First-principles data

Compound & Symmetry & Theory & Average distance from S to its 4 nearest neighbors [angstrom] \\
\hline
ordered Mg$_{0.75}$Zn$_{0.25}$Se$_{0.25}$S$_{0.5}$Te$_{0.25}$ & Pmm2 & HSE06 hybrid DFT & 2.462 \\